First-principles data

## the gas-phase dissociative electron attachment e⁻ + Si(iPr)4 → Si(iPr)3 + iPr⁻
r2SCAN-D4//ωB97X-D3(BJ) results
remark: not checked against measurements
minimum energy thermochemically required for the reaction at 0 K: 3.49 eV

## the gas-phase dissociative electron attachment e⁻ + NEt2 → CH3CHNCH2CH3 + H⁻, parent molecule: diethylaminyl radical
ωB97M-V//ωB97X-D3(BJ) results
remark: not checked against measurements
minimum energy thermochemically required for the reaction at 0 K: 0.51 eV

## ionizing collision of an electron with a free BS molecule yielding B + S⁺ + 2e
r2SCAN-D4//ωB97X-D3(BJ) results
remark: not checked against measurements
minimum energy thermochemically required for the reaction at 0 K: 16.48 eV

## Br⁺ fragment ion production via e⁻ + SiHFBrI → SiHFI + Br⁺ + 2e⁻ in the gas phase
r2SCAN-D4//ωB97X-D3(BJ) results
remark: not checked against measurements
minimum energy thermochemically required for the reaction at 0 K: 15.73 eV

## F⁺ fragment ion production via e⁻ + AsF5 → AsF4 + F⁺ + 2e⁻ in the gas phase
B2GP-PLYP-D3(BJ)//ωB97X-D3(BJ) results
remark: not checked against measurements
minimum energy thermochemically required for the reaction at 0 K: 21.65 eV

## gas-phase dissociative ionization e⁻ + TiMeCl3 → TiCl3⁺ + CH3 + 2 e⁻
CCSD(T)//ωB97X-D3(BJ) results
remark: not checked against measurements; some of this molecule's thresholds have a large triples correction
minimum energy thermochemically required for the reaction at 0 K: 11.22 eV

## F⁺ fragment ion production via e⁻ + InHFCl → InHCl + F⁺ + 2e⁻ in the gas phase
ωB97M-V//ωB97X-D3(BJ) results
remark: not checked against measurements
minimum energy thermochemically required for the reaction at 0 K: 22.23 eV

## gas-phase dissociative electron attachment e⁻ + Zr(OMe)4(NH3) → Zr(OMe)4⁻ + NH3
B2GP-PLYP-D3(BJ)//ωB97X-D3(BJ) results
remark: not checked against measurements
minimum energy thermochemically required for the reaction at 0 K: 1.16 eV

## dissociative electron attachment to gas-phase CClBr3 yielding CBr3⁻ + Cl
ωB97M-V//ωB97X-D3(BJ) results
remark: not checked against measurements
minimum energy thermochemically required for the reaction at 0 K: 0.66 eV

## gas-phase dissociative ionization e⁻ + TeMe → Te⁺ + CH3 + 2 e⁻
ωB97M-V//ωB97X-D3(BJ) results
remark: not checked against measurements
minimum energy thermochemically required for the reaction at 0 K: 11.26 eV

## gas-phase dissociative electron attachment e⁻ + SiMe2(OSiMe3) → SiMe(OSiMe3)⁻ + CH3
CCSD(T)//ωB97X-D3(BJ) results
remark: not checked against measurements
minimum energy thermochemically required for the reaction at 0 K: 2.05 eV

## O⁺ fragment ion production via e⁻ + PbOCl2 → PbCl2 + O⁺ + 2e⁻ in the gas phase
CCSD(T)//ωB97X-D3(BJ) results
remark: not checked against measurements
minimum energy thermochemically required for the reaction at 0 K: 14.50 eV

## the gas-phase dissociative ionization e⁻ + Rh(SiH3)(CO)4 → Rh(CO)4⁺ + SiH3 + 2 e⁻
ωB97M-V//ωB97X-D3(BJ) results
remark: not checked against measurements
minimum energy thermochemically required for the reaction at 0 K: 9.16 eV

## dissociative electron attachment to gas-phase (SiH3)2O yielding SiH2(OSiH3)⁻ + H
r2SCAN-D4//ωB97X-D3(BJ) results
remark: not checked against measurements
minimum energy thermochemically required for the reaction at 0 K: 2.40 eV

## H⁺ fragment ion production via e⁻ + BH2(NH3) → BH(NH3) + H⁺ + 2e⁻ in the gas phase
CCSD(T)//ωB97X-D3(BJ) results
remark: not checked against measurements; a ground state's spin is unsure; spin-contaminated
minimum energy thermochemically required for the reaction at 0 K: 17.75 eV

## the gas-phase dissociative electron attachment e⁻ + BCpCl2 → BCl2 + Cp⁻
r2SCAN-D4//ωB97X-D3(BJ) results
remark: not checked against measurements
minimum energy thermochemically required for the reaction at 0 K: 1.62 eV